r²SCAN predicts that substitutional Sn on Ge site 4 in atomic layer 3, with 4 Si as nearest neighbours, at an amorphous Ni$_{0.50}$(Si,Ge)0.50 contact to Si$_{0.5}$Ge$_{0.5}$ (sample 2) has a volume increase due to the dopant of 6.22 Å³, a residual energy (dopant removed) of -0.0031 eV and a magnitude of the residual volume change ΔV$_{res}$ after dopant removal of 0.30 Å³.
r²SCAN (VASP, on a learned potential's structure, coarse mesh, grain ang: 14, relaxed ang: 10) gives a Ru (10$\bar{1}$5) grain boundary with interstitial S at site 3 and substitutional O at the loose site a segregation energy per point defect of -1.43 eV.
HSE gives a jump of oxygen across the O-Si(IV)-O unit at site 1 (Si-O-Si angles of 109° and 131°) in model C of amorphous SiO$_2$ a defect formation energy relative to the atom in c-Si of 3.81 eV, a final-state energy relative to the initial state of the hop of 0.320 eV and a migration energy barrier of 2.10 eV.
r²SCAN (our DFT code, on a learned potential's structure) gives a Σ5 (210) boundary in copper containing a substitutional sulfur impurity at the expanded site a grain boundary specific resistivity of 0.865 fΩ m².
r²SCAN (our DFT code, free layers: 2, k points: 12, layers: 4) gives O$_2$ on the oxygen-precovered (110) surface of molybdenum (1/4 monolayer O) an O$_2$ dissociation barrier height of 0.00 eV, a dissociative adsorption energy of O$_2$ of -7.91 eV and a surface work function (WF) before interaction with the incident O$_2$ of 4.65 eV.
BEEF-vdW (Quantum ESPRESSO, free layers: 2, k points: 12, layers: 4) predicts that oxygen on Ti(0001) at +2% strain has an O adatom adsorption energy (1/4 ML) of -5.92 eV and a differential O chemisorption energy (1/4 → 1/2 ML) of -5.62 eV.
HSE06 (CP2K, on a learned potential's structure) predicts that Ge migration along the Si⁰-Si³⁺-O path at the Si(110)/SiO$_2$ interface (model D, entry 12, Si-Si bond length 2.36 Å, Si-O-Si bond angle 127°) has a final-state energy relative to the initial state of the hop of 3.79 eV.
HSE predicts that the silicon atom jump along Si(0)-Si(II)-O at the interface between Si(110) and SiO$_2$ (model D, entry 25, with Si-Si distance 2.35 Å and Si-O-Si angle 134°) under an applied strain of -0.1% has a defect formation energy relative to the atom in c-Si of 2.59 eV, a final-state energy relative to the initial state of the hop of 0.970 eV and a migration energy barrier of 1.25 eV.
r²SCAN gives a (10-15) grain boundary in Ru with C in hole 1 a segregation energy per point defect of -1.53 eV, a grain boundary energy of 1.15 J/m^2, an excess volume per unit grain boundary area of 0.367 Å and a grain boundary specific resistivity of 0.688 fΩ m².
r²SCAN predicts that the (31$\bar{4}$0) ruthenium grain boundary has a grain boundary energy of 1.942 J/m^2, an excess volume per unit grain boundary area of 0.315 Å and a grain boundary specific resistivity of 0.714 fΩ m².
r²SCAN (VASP, relaxed) predicts that B for Si in the film (site 1, with 2 Ti and 4 Si as neighbours) at a contact of amorphous Ti0.50Si0.50 on Si, wide sample 4 has a segregation energy E$_{seg}$ from the bulk of -1.06 eV, a change in electron barrier height (ΔΦ$_B$,n) of 0.004 eV and a volume increase due to the dopant of -8.62 Å³.
HSE06 (our DFT code, free layers: 2, k points: 12, layers: 4) predicts that the O/Ir(111) system at an applied strain of +2% has an O adatom adsorption energy (1/4 ML) of -1.88 eV and a ΔWF at 1/4 ML coverage of 0.15 eV.
kinetic Monte Carlo on the mean of r²SCAN and BEEF-vdW predicts that oxygen on Pt(111), after 30 L of O2 at 400 K (remark: a saddle wasn't confirmed) has an oxygen coverage of 0.00 ML.
r²SCAN gives Al substituting for Ge in plane 4 (site 3, 2 Ge and 2 Si neighbors) at the a-Ti$_{0.50}$(Si,Ge)0.50/Si$_{0.5}$Ge$_{0.5}$ interface, sample 1 a volume increase due to the dopant of 0.699 Å³, a residual energy (dopant removed) of 0.00071 eV and a magnitude of the residual volume change ΔV$_{res}$ after dopant removal of 0.14 Å³.
the mean of r²SCAN and BEEF-vdW gives the O/Pd(111) system at an applied strain of -3% an O adatom adsorption energy (1/4 ML) of -1.18 eV, a differential O chemisorption energy (1/4 → 1/2 ML) of -0.33 eV, an oxygen adsorption energy for the coverage step from 1/2 to 1 ML of 1.09 eV, a ΔWF at 1/4 ML coverage of 0.55 eV, a perpendicular O vibrational frequency at 1/4 ML of 479 cm-1 and an energy change ΔE for reversing the order of the top two layers beneath an oxygen adlayer of 0.00 eV/atom.
r²SCAN predicts that a-Co$_{0.50}$Si$_{0.50}$/Si interface model 2 with P_Si in plane 4 (site 2, 4 Si in the first shell) has a volume increase due to the dopant of -0.759 Å³, a residual energy (dopant removed) of 0.00011 eV and a magnitude of the residual volume change ΔV$_{res}$ after dopant removal of 0.045 Å³.